Calculated properties

Q: What does optB88-vdW give for a neutral platinum vacancy (VPt) in intermetallic BaPtGa3 (I4mm) (cell size N_atoms = 25)?
A: The DOS within ~0.4 eV of E_F is 0.479 states/eV per atom.

Q: What does r²SCAN give for the ruthenium tungsten oxide RuWO5 (Pmma)?
A: The DOS within ~0.4 eV of E_F is 0.247 states/eV per atom.

Q: What does PBEsol give for ordered Hf0.5Zr0.5V2 (F-43m)?
A: The DOS within ~0.4 eV of E_F is 1.809 states/eV per atom.

Q: What does r²SCAN give for a neutral niobium vacancy (Vac_Nb) (14-fold site) in intermetallic Nb3VRu4 (P4/mmm) (cell size N_atoms = 32)?
A: The DOS within ~0.4 eV of E_F is 0.789 states/eV per atom.

Q: What does r²SCAN give for neutral interstitial platinum (Pt_i) in calcium platinum palladium silicide Ca2Pt3PdSi4 (C222) (cell size N_atoms = 30)?
A: The DOS within ~0.4 eV of E_F is 0.386 states/eV per atom.

Task: estimate the optB88-vdW result for Y2Ir4GeSi3 (P-4m2).
Answer: DOS within ~0.4 eV of E_F 0.467 states/eV per atom

Q: What does r²SCAN give for neutral antisite magnesium on the zirconium sublattice (MgZr) (next to 4 Hf and 8 Zr) in intermetallic MgHfZr6 (P4/mmm) (cell size N_atoms = 32)?
A: The DOS within ~0.4 eV of E_F is 1.141 states/eV per atom.

Task: estimate the LDA result for intermetallic Sr2Zn7In (P-4m2).
Answer: DOS within ~0.4 eV of E_F 0.470 states/eV per atom

Task: estimate the PBEsol result for a neutral tantalum vacancy (VTa) (3-fold site) in tantalum molybdenum aluminum carbide Ta3Mo3Al2C4 (P-3m1) (cell size N_atoms = 48) (remark: doubtful: the cell isn't fully relaxed).
Answer: DOS within ~0.4 eV of E_F 0.476 states/eV per atom

Task: estimate the r2SCAN+SOC result for the tantalum bismuth oxide TaBi6O12 (R-3) (remark: doubtful: the cell's symmetry or starting geometry may have kept it from a lower structure).
Answer: DOS within ~0.4 eV of E_F 0.384 states/eV per atom

Task: estimate the r²SCAN result for CoAl2F9 (P-3m1) (remark: doubtful: the run may have ended in a false, metastable or unconverged electronic or spin state).
Answer: DOS within ~0.4 eV of E_F 0.228 states/eV per atom

Task: estimate the r2SCAN+rVV10 result for Ti5Te (Cmmm).
Answer: DOS within ~0.4 eV of E_F 1.138 states/eV per atom